Q: What does vdW-DF2 give for substitutional Na on the Cd site in Cd2RbCsSb2 [#99] (1 in 8) (remark: doubtful: it includes the strain energy of another functional's geometry)?
A: The substitution energy E_sub is -0.66 eV.

Task: estimate the vdW-DF result for a neutral Nb vacancy in ferroelectric LiNbO3 [R3c] (40-atom cell, from the pure elements) (remark: doubtful: it includes the strain energy of another functional's geometry).
Answer: formation energy 16.68 eV